{"compound": "In2Al3As3Sb2", "space_group": "#44", "method": "HSE06 hybrid DFT", "calculated lowest direct band-gap energy E_dir [eV]": 1.035}
{"compound": "CaTiO3", "space_group": "#148", "method": "LDA (VWN)", "calculated lowest direct band-gap energy E_dir [eV]": 3.662, "experiment": "CaTiO3 (orthorhombic perovskite, Pnma): smallest direct gap 3.5 eV (Gamma-Gamma, approximate)"}
{"compound": "ZnBiO2I", "space_group": "I4mm", "method": "SOGGA11", "remark": "doubtful: it relaxed to a cell whose proportions differ from the given one's by over 8%", "calculated lowest direct band-gap energy E_dir [eV]": 2.849}
{"compound": "CdPbSeTe", "space_group": "#156", "system": "using the CdSnSeTe cell parameters", "method": "HSE06+D3(BJ)", "remark": "doubtful: the gap is so narrow that the bands may be crossed or inverted", "calculated lowest direct band-gap energy E_dir [eV]": 0.193}
{"compound": "BeTe", "space_group": "#164", "method": "HSE06+D3(BJ)", "calculated lowest direct band-gap energy E_dir [eV]": 3.368, "experiment": "BeTe (F-43m): smallest direct gap 4.1 eV (298 K)"}
{"compound": "Al2NP", "space_group": "#31", "method": "r2SCAN meta-GGA", "calculated lowest direct band-gap energy E_dir [eV]": 0.692}
{"compound": "SrBiS2Cl", "space_group": "#12", "method": "GW (G0W0 from r2SCAN)", "calculated lowest direct band-gap energy E_dir [eV]": 3.240}
{"compound": "BeCdHg3S5", "space_group": "#160", "method": "HSE06 hybrid DFT", "calculated lowest direct band-gap energy E_dir [eV]": 1.106}
{"compound": "MgTe", "space_group": "#225", "method": "HSE06 hybrid DFT", "calculated lowest direct band-gap energy E_dir [eV]": 3.026, "experiment": "MgTe (zincblende, F-43m): band gap 3.4 eV (direct, low temperature)"}
{"compound": "BaWF6", "space_group": "#166", "system": "using the BaPbF6 cell parameters", "method": "B3LYP", "remark": "doubtful: a missing or small moment may come from starting with too little spin, or none", "calculated lowest direct band-gap energy E_dir [eV]": 1.805}
{"compound": "HfPtSi", "space_group": "F-43m", "system": "-2% uniaxial strain along [001]", "method": "PBE0", "calculated lowest direct band-gap energy E_dir [eV]": 3.586}
{"compound": "Al4GeSnO10", "space_group": "#38", "method": "HSE06 hybrid DFT", "calculated lowest direct band-gap energy E_dir [eV]": 5.470}
{"compound": "NaLaTi2O6", "space_group": "C2/m", "method": "HSE06 hybrid DFT", "calculated lowest direct band-gap energy E_dir [eV]": 5.324, "orientationally averaged effective hole mass (harmonic average) [m0]": 2.165}
{"compound": "CsKSeS", "space_group": "#156", "method": "WC", "calculated lowest direct band-gap energy E_dir [eV]": 1.335}
{"compound": "BaHSBr", "space_group": "#186", "method": "DFT-LDA", "calculated lowest direct band-gap energy E_dir [eV]": 3.452}
{"compound": "BaSiF6", "space_group": "#166", "system": "uniaxially strained by +2% along [0001]", "method": "MS0", "calculated lowest direct band-gap energy E_dir [eV]": 8.541}
{"compound": "CdIn2GeSbAs3", "space_group": "#8", "system": "[010] axis strained by +1.5%, remaining dimensions unchanged", "method": "B3LYP+SOC", "remark": "doubtful", "calculated lowest direct band-gap energy E_dir [eV]": 0.416}
{"compound": "MgIn2SnAs4", "space_group": "I-42m", "system": "at 1 GPa", "method": "SCAN", "calculated lowest direct band-gap energy E_dir [eV]": 0.513}
{"compound": "YSi2NbO8", "space_group": "#82", "method": "DSH+SOC", "calculated lowest direct band-gap energy E_dir [eV]": 5.368}
{"compound": "B2NP", "space_group": "#115", "system": "uniaxially strained by -1% along [001]", "method": "DFT-LDA", "calculated lowest direct band-gap energy E_dir [eV]": 0.460}
{"compound": "Sr6ZrO8", "space_group": "#225", "method": "CAM-B3LYP", "calculated lowest direct band-gap energy E_dir [eV]": 8.368}
{"compound": "Ba4H4At3I", "space_group": "#107", "method": "DD-RSH-CAM", "calculated lowest direct band-gap energy E_dir [eV]": 4.300}
{"compound": "Mg3CdS4", "space_group": "P-43m", "system": "-2.25% uniaxial strain along [001]", "method": "DFT (PBEsol)", "calculated lowest direct band-gap energy E_dir [eV]": 2.574}
{"compound": "BeHgZnS3", "space_group": "#44", "method": "DFT-LDA", "calculated lowest direct band-gap energy E_dir [eV]": 1.298}